DFT results

gas-phase ligand-exchange reaction Si(OCH3)4 + AlH3 → SiH(OCH3)3 + AlH2(CH3O); ωB97M-V//ωB97X-D3(BJ); Eckart tunneling coefficient of the highest-lying transition state at 100 °C 1; Eckart tunneling coefficient of the highest-lying transition state at 200 °C 1; Eckart tunneling coefficient of the highest-lying transition state at 300 °C 1; Eckart tunneling coefficient of the highest-lying transition state at 400 °C 1
the gas-phase ligand exchange TaI5 + AlH3 → TaHI4 + AlH2I; ωB97M-V//ωB97X-D3(BJ); Eckart tunneling coefficient of the highest-lying transition state at 100 °C 1; Eckart tunneling coefficient of the highest-lying transition state at 200 °C 1; Eckart tunneling coefficient of the highest-lying transition state at 300 °C 1; Eckart tunneling coefficient of the highest-lying transition state at 400 °C 1